Within r2SCAN+U, Ac3NiGa2O9 [P-3m1] is found to have an unsigned quadrupole coupling constant (QCC) of Ga of 1.72 MHz and a highest pure quadrupole resonance frequency of gallium of 0.861 MHz.
NASICON-type Na₄Zr₂Ge₃O₁₂ was studied in HSE06, where its calculated electronic band gap equals 5.59 eV.